Simulation summary

β-Si3N4(0001) with 6.0 NH2 and 6.0 NH per nm², reaction N-H* + Ge(OEt)4 → N-Ge(OEt)3* + EtOH (first ligand exchange), 1.50 nm² cell
functional: HSE06-D3(BJ)//r2SCAN+rVV10
calculated initial band gap Eg of the thin slab with its surface states: 4.14 eV
highest occupied orbital energy E_HOMO of the unreacted slab (vacuum level at zero): -4.87 eV
vacuum-referenced LUMO level of the slab prior to the reaction: -0.73 eV
calculated energy gap of the thin slab including surface states at the reaction's saddle point: 4.27 eV
calculated thin-slab band gap including surface states after the reaction and removal of any gaseous product: 4.14 eV
vacuum-referenced highest occupied level of the reacted slab once any volatile product has desorbed: -4.85 eV